hexagonal Zr₃Ru₃Si₂Ge (P-62c) by PET-OMAD-S (machine-learned potential) → polycrystalline shear modulus in the Voigt-Reuss-Hill approximation 88.61 GPa, polycrystalline Young's modulus (Hill) 229.0 GPa, highest phonon frequency at q = 0 for the cell used in the calculation 413.5 cm⁻¹, energy measured from that of the P-62m ordering with an unlike-pair fraction of 50% -47.73 meV per atom, Hill-averaged Poisson ratio 0.292, longitudinal wave speed cL in a polycrystal 6.043 km s⁻¹
Ba2PdNiSb2 (P-6m2) by MACE-MPA-0 (machine-learned potential) → polycrystalline shear modulus in the Voigt-Reuss-Hill approximation 20.99 GPa, polycrystalline Young's modulus (Hill) 55.09 GPa, elastic modulus C11 95.40 GPa, elastic modulus C12 58.44 GPa, elastic modulus C13 25.56 GPa, elastic modulus C33 58.70 GPa
hexagonal U₂Ni₃Al (P6₃/mmc) by r2SCAN (remark: doubtful) → polycrystalline shear modulus in the Voigt-Reuss-Hill approximation 62.18 GPa, polycrystalline Young's modulus (Hill) 162.8 GPa, elastic modulus C11 211.1 GPa, elastic modulus C12 83.44 GPa, elastic modulus C13 107.0 GPa, elastic modulus C33 283.2 GPa
HgIn4P4Te (R3m) by PET-OMat-S (machine-learned potential) → polycrystalline shear modulus in the Voigt-Reuss-Hill approximation 24.63 GPa, polycrystalline Young's modulus (Hill) 63.65 GPa, elastic modulus C11 88.67 GPa, elastic modulus C12 31.85 GPa, elastic modulus C13 28.94 GPa, elastic modulus C33 102.9 GPa
tetragonal BaPtPb₃ (I4mm) by PBEsol → polycrystalline shear modulus in the Voigt-Reuss-Hill approximation 16.12 GPa, polycrystalline Young's modulus (Hill) 44.21 GPa, elastic modulus C11 78.87 GPa, elastic modulus C12 45.38 GPa, elastic modulus C13 47.39 GPa, elastic modulus C33 78.79 GPa
W2NiAl3 (R-3m) by SevenNet-0 (machine-learned potential) → polycrystalline shear modulus in the Voigt-Reuss-Hill approximation 75.26 GPa, polycrystalline Young's modulus (Hill) 199.8 GPa, elastic modulus C11 311.8 GPa, elastic modulus C12 162.7 GPa, elastic modulus C13 126.1 GPa, elastic modulus C33 290.1 GPa
Mn3FePt4 (P4/mmm) by PET-OMat-S (machine-learned potential) (remark: not the ground state) → polycrystalline shear modulus in the Voigt-Reuss-Hill approximation 74.50 GPa, polycrystalline Young's modulus (Hill) 194.2 GPa, elastic modulus C11 271.5 GPa, elastic modulus C12 85.95 GPa, elastic modulus C13 132.0 GPa, elastic modulus C33 241.6 GPa
tetragonal Sr₂Mg₅Si₃ (P4mm) by PET-MAD-S 1.6 (machine-learned potential) → polycrystalline shear modulus in the Voigt-Reuss-Hill approximation 34.42 GPa, polycrystalline Young's modulus (Hill) 82.17 GPa, elastic modulus C11 90.86 GPa, elastic modulus C12 16.05 GPa, elastic modulus C13 26.02 GPa, elastic modulus C33 84.53 GPa
MgHf2B6 (P6/mmm), on the lattice of MgTi2B6 by PET-OMat-S (machine-learned potential) → polycrystalline shear modulus in the Voigt-Reuss-Hill approximation 274.9 GPa, polycrystalline Young's modulus (Hill) 641.6 GPa, elastic modulus C11 699.3 GPa, elastic modulus C12 128.2 GPa, elastic modulus C13 147.2 GPa, elastic modulus C33 645.2 GPa
tetragonal ScPt₂Ga (P4/mmm) by MACE-MPA-0 (machine-learned potential) → polycrystalline shear modulus in the Voigt-Reuss-Hill approximation 44.31 GPa, polycrystalline Young's modulus (Hill) 120.2 GPa, elastic modulus C11 168.0 GPa, elastic modulus C12 123.8 GPa, elastic modulus C13 100.6 GPa, elastic modulus C33 283.9 GPa
trigonal CaPb₂S₃ (P-3m1) by SevenNet-0 (machine-learned potential) → polycrystalline shear modulus in the Voigt-Reuss-Hill approximation 26.15 GPa, polycrystalline Young's modulus (Hill) 67.22 GPa, elastic modulus C11 83.28 GPa, elastic modulus C12 30.69 GPa, elastic modulus C13 40.12 GPa, elastic modulus C33 81.17 GPa
TlNaZn3O4 (Cm) by MACE-MPA-0 (machine-learned potential) → polycrystalline shear modulus in the Voigt-Reuss-Hill approximation 26.75 GPa, polycrystalline Young's modulus (Hill) 71.00 GPa, Hill-averaged Poisson ratio 0.327, longitudinal wave speed cL in a polycrystal 4.119 km s⁻¹, S-wave velocity of the polycrystalline material 2.087 km s⁻¹, Debye temperature ΘD from the average sound velocity 284.7 K
Rb2NbVS4 (P-6m2) by PBEsol → polycrystalline shear modulus in the Voigt-Reuss-Hill approximation 49.03 GPa, polycrystalline Young's modulus (Hill) 120.7 GPa, elastic modulus C11 136.8 GPa, elastic modulus C12 48.28 GPa, elastic modulus C13 31.25 GPa
hexagonal MoAs (P6₃/mmc) by PET-OMat-S (machine-learned potential) → polycrystalline shear modulus in the Voigt-Reuss-Hill approximation 96.39 GPa, polycrystalline Young's modulus (Hill) 243.2 GPa, Hill-averaged Poisson ratio 0.262, longitudinal wave speed cL in a polycrystal 5.854 km s⁻¹, S-wave velocity of the polycrystalline material 3.326 km s⁻¹, Debye temperature ΘD from the average sound velocity 434.3 K
monoclinic ZrNbIr₁₀ (C2/m) by PET-MAD-S 1.6 (machine-learned potential) → polycrystalline shear modulus in the Voigt-Reuss-Hill approximation 177.9 GPa, polycrystalline Young's modulus (Hill) 433.8 GPa, Hill-averaged Poisson ratio 0.219, longitudinal wave speed cL in a polycrystal 5.026 km s⁻¹, S-wave velocity of the polycrystalline material 3.014 km s⁻¹, Debye temperature ΘD from the average sound velocity 403.6 K
orthorhombic CaRhInSn (Cmc2₁), under 2 GPa by PET-MAD-S 1.6 (machine-learned potential) → polycrystalline shear modulus in the Voigt-Reuss-Hill approximation 30.73 GPa, polycrystalline Young's modulus (Hill) 81.75 GPa, Hill-averaged Poisson ratio 0.330, longitudinal wave speed cL in a polycrystal 4.083 km s⁻¹, S-wave velocity of the polycrystalline material 2.056 km s⁻¹, Debye temperature ΘD from the average sound velocity 246.8 K